Compound & Theory & Distance to the closest O atom at the transition state for the easiest surface hop [Å] & Saddle-point height over the outermost atom of the clean surface, lowest-energy hopping path [Å] & QTAIM (Bader) charge at the saddle point of the lowest-barrier hop [e] & Adatom spin moment magnitude (Hirshfeld) at the lowest-barrier hopping saddle point [Bohr magnetons] \\
\hline
single In adatom on clean MgO(100) & r²SCAN+rVV10 & 2.78 & 2.44 & -0.05 & 0.65 \\